PBEsol gives the band of the skeletal bend at C bonded to two C and N (mixed with the bend of CH bonded to two C; the highest in wavenumber of 3 such; one mode per cell) at the reacting site after the step OH* + aniline → NHPh* + H2O on hydroxylated (-111) surface of monoclinic HfO2 with 2.3 terminal OH/nm² and 2.3 bridging OH/nm² (A_cell = 1.3 nm²) (remark: not checked against measurements; the product may have lower forms) an absolute IR intensity A per cell (E-field perpendicular to the surface) of 14 km/mol.

r2SCAN on r2SCAN+rVV10 geometries predicts that a surface Ru atom (bonded to H and 9 Ru, and to C and B of the adsorbate; 0.1 Å above the adsorbate-free surface's top heavy atom; one of 3 alike) beside intact adsorbed BMe3 on pristine Ru(0001) (coverage = 0.99/nm2) has an initial-state Bader charge of Ru (no core hole) of 0.05 e and a Bader charge on Ru in the core-hole state, including the charge of the hole of -0.23 e.

optB88-vdW//rev-vdW-DF2 predicts that the cyclopentadienyl complex Al(N(CH3)2)2Cp adsorbed on the Al-terminated (10-11) surface of Ni2Al3 (remark: the same calculation in rev-vdW-DF2 missed its lab check on binding energies; an adsorbate's ring lies on the surface, and has nearly left its metal) has a harmonic ΔG_ads at 200 °C, 10 Pa of -1.64 eV, a harmonic ΔG_ads at 300 °C, 10 Pa of -1.27 eV and a harmonic ΔG_ads at 400 °C, 10 Pa of -0.90 eV.

RPBE//r2SCAN+rVV10 gives the reaction NH2(surface) + HBr(g) → Br(surface) + NH3(g) on GaN(10-10) with NH2 singly capping each uppermost Ga and H singly capping each uppermost N, 6.1 NH2 per nm² of which are substituted by Br (A = 0.99 nm² per surface cell) (remark: not checked against measurements) an average reaction energy from zero to this coverage of -0.76 eV and a mean reaction energy between 4.1 nm⁻² and this coverage of -0.36 eV.

LDA + Landauer transport gives manganese replacing nickel at a Σ5 (210)[001] symmetrical tilt boundary in CsCl-structured NiAl (2.73 solute atoms/nm²) (remark: the same calculation in r2SCAN missed its lab check on pure metals' clean boundaries; what a magnetic solute adds depends strongly on the functional; may not be converged) a solute contribution to the specific grain boundary resistance of 0.258 fΩ m², a resistance-area product of 1.03 fΩ m², a mean reflection coefficient for electrons of 51.4 % and an area-normalized Landauer conductance of 0.4981 ×10¹⁵ S/m².

RPBE//r2SCAN+rVV10 gives the etch reaction LaF3(s) + 2 NH3(g) → LaF(NH2)2(g) + 2 HF(g) of crystalline LaF3 (P-3c1) (remark: only r2SCAN+rVV10 has a lab check's verdict) an overall reaction energy per atom removed of 5.49 eV.

r2SCAN molecular dynamics gives one impact of a neutral 25 eV Br atom on reconstructed bare β-Si3N4(0001) (normal incidence, impact line 1.78 Å from a N atom 0.8 Å below the top and 0.46 Å from a Si atom 1.9 Å below the top, slab at 0 K) (remark: not checked against measurements; a longer run might end differently; one trajectory, not a mean) a relaxed Br depth below the highest host atom (negative above), for the Br that stays of -1.9 Å, a number of original slab bonds still broken between the remaining atoms after relaxation of 1 and a number of bonds formed in the slab between the remaining atoms after relaxation of 0.00.

rev-vdW-DF2 gives solid Nd(C5H4SiMe3)3 (C5H4SiMe3 has SMILES C[Si](C)(C)c1cc[cH-]c1) (Pbca molecular crystal, 8 f.u. per primitive cell) (remark: this method missed its lab check on differences between like compounds; this functional's sublimation energies depend on the pseudopotentials) a static sublimation energy without vibrational contributions of 153.0 kJ mol⁻¹, a Δ_subH at 298 K (approximated by static Δ_subE − 2RT) of 148.0 kJ mol⁻¹, an E(unrelaxed isolated molecule) − E(crystal per molecule) of 165.5 kJ mol⁻¹ and a ΔE_relax (isolated molecule, crystal geometry → optimized geometry) of -12.5 kJ mol⁻¹.

r2SCAN gives an O atom (bonded to 4 Zn; 3.10 Å from the defect) at an O vacancy holding two H (charge +2; as one H on metal and a hydroxyl; the missing O was bonded to 4 Zn; nearest metals Zn at 1.7 Å, Zn at 2.0 Å, Zn at 2.2 Å, Zn at 2.6 Å and In at 3.1 Å) in non-crystalline In-Zn oxide of metal composition In:Zn = 1:5 (remark: such values missed their lab check; a learned potential made the glass; includes a lasting rearrangement of the glass) a C_Q(¹⁷O) of 3.18 MHz and an EFG tensor asymmetry of 0.62.

HSE06 gives a defect pair of a fluorine-for-oxygen substitution and a boron-for-magnesium substitution in MgO (charge +1, spin 1/2, about Cs symmetry, nucleus: B with 3 O at 1.51 to 1.53 Å and 3 Mg at 2.53 to 2.54 Å, part of the defect and with the most spin) (remark: in a test radical the isotropic part was over 25% off the all-electron value) a boron-11 hyperfine tensor eigenvalue closest to zero of 559 MHz, a ¹¹B principal hyperfine component A2 (intermediate in magnitude) of 560 MHz, a largest-magnitude principal value of the ¹¹B hyperfine tensor of 671 MHz and a part of the ¹¹B hyperfine constant a_iso due to core-electron spin polarization of -35.1 MHz.

r2SCAN predicts that a free-standing 0.47 nm diameter [2-1-10] nanowire of Ta2N (P-3m1) (4 atoms per repeat, as Ta2N2, 300 K, current along the wire) (remark: not checked against measurements; magnetic here, unlike the bulk, perhaps spuriously) has a ballistic quantum conductance at ΔEF = -0.2 eV of 2.71 G₀, a ballistic quantum conductance at ΔEF = -0.1 eV of 0.823 G₀, a ballistic quantum conductance at ΔEF = +0.1 eV of 0.492 G₀ and a ballistic quantum conductance at ΔEF = +0.2 eV of 0.976 G₀.

optB88-vdW//rev-vdW-DF2 gives CHCHCH adsorbed on Ir(100) (remark: the same calculation in rev-vdW-DF2 missed its lab check) an energy of formation from CH4(g) and H2(g) of 1.67 eV.

PBEsol ΔSCF on r2SCAN+rVV10 geometries predicts that an O atom (in C4H13N2OTi; bonded to H and Ti; accepting an H bond from O) of the adsorbed product of the step O-Ti(NMe2)3* + H2O → O-Ti(NMe2)2(OH)* + HNMe2 (earlier: Ti(NMe2)4 binds at O-H and loses NMe2 as HNMe2) on hexagonal La2O3(0001) hydroxylated to 10.0 OH groups/nm² (coverage = 0.83/nm2) (remark: not checked against measurements; one of several forms of this termination; the surface is metastable, as it has a lower form; the product may have lower forms; a little less sure, as it converged slowly) has an O 1s chemical shift referenced to the oxygen atom bonded to 2 H in the free H2O molecule of -4.99 eV.

r2SCAN on HSE06 geometries predicts that a defect pair of a titanium-for-silicon substitution and a fluorine-for-carbon substitution in 4H-SiC (4H polytype, charge 0, spin 1/2, on the hexagonal site of Si and the quasi-cubic site of C, about Cs symmetry, nucleus: Ti with 3 C at 1.99 to 2.08 Å and 1 F at 2.02 Å, part of the defect and with the most spin) (remark: transition-metal guests' couplings missed their lab check; the orbital term is left out, and may be large; in a test radical the isotropic part was over 25% off the all-electron value) has a dipolar hyperfine constant T for ⁴⁷Ti (A∥ = a_iso + 2T) of 8.74 MHz.

r2SCAN gives zinc-doped Hf0.5Zr0.5O2 in the polar Pca2_1 phase, Zn on 3.12% of cation sites with compensating V_O on 1.56% of O sites ((111) film, εxx = εyy = +2%, single SQS cell (Zr16Hf15ZnO63), lowest unconstrained switching pathway found, 32 f.u. switched) (remark: not checked against measurements) a ferroelectric switching barrier of 22.0 meV per formula unit.

DD-r2SCAN + one-dimensional multiphonon theory with HSE06 coupling gives Ba on Zr's site in monoclinic ZrO2 (P21/c) (net spin 2 μB at charge +2 and 1 μB at charge +1) (remark: the same atoms are lower as another defect; the host also self-traps holes; from an extrapolated curve; such values missed their lab check badly, and real capture can be far faster) a direct multiphonon-emission cross section for valence-band hole capture at room temperature, q = +1 of 1.5e-16 cm².